According to rev-vdW-DF2, In substituting for one Si atom at a depth of 5.1 Å in Si/Ti-terminated Ti5Si3(0001) (remark: run without spin, though it may be magnetic) has a signed vertical distance of In above the clean slab's top atoms of -5.07 Å, a distance of In from the ideal lattice position of 0.06 Å, an In–Ti nearest-neighbour distance of 2.66 Å, an In–Si nearest-neighbour distance of 2.97 Å, a Bader net atomic charge Q(In) of -1.24 e and a Δr_max (host atoms) of 0.20 Å.